Calculated properties

pristine Ru(0001), reaction [C4H9S]* + CoCp2 → C5H5* + [C4H9S]Co(C5H5) (CoCp2 = bis(cyclopentadienyl)cobalt) at a full inhibitor layer of butanethiol (bound by BuSH → C4H9S* + ½ H2; 5.7 per nm²), surface cell area 1.57 nm², p = 10 Pa | transition-state theory on optB88-vdW//r²SCAN+rVV10 (remark: not checked against measurements; from a constrained structure, not a true saddle; the final products' energy is unknown; with estimated vibrations) | lg(r_net / s⁻¹) per site, competing pathways excluded, T = 150 °C -65.7 | lg(r_net / s⁻¹) per site, competing pathways excluded, T = 250 °C -53.3 | lg(r_net / s⁻¹) per site, competing pathways excluded, T = 350 °C -44.9
clean TiN(100), reaction MoO2Cl2 → MoO2Cl2* (between the inhibitors) at a full inhibitor layer of isopropanol (bound by iPrOH → C3H7O* + ½ H2; 5.0 per nm²), less one molecule per cell,, surface cell area 1.78 nm², p = 10 Pa | transition-state theory on optB88-vdW//r²SCAN+rVV10 (remark: not checked against measurements; a lower path may exist; from a constrained structure, not a true saddle; the top may be a constrained point on the way into the layer; with estimated vibrations) | lg(r_net / s⁻¹) per site, competing pathways excluded, T = 250 °C 4.2 | lg(r_net / s⁻¹) per site, competing pathways excluded, T = 400 °C 4.1 | lg(r_net / s⁻¹) per site, competing pathways excluded, T = 550 °C 4.0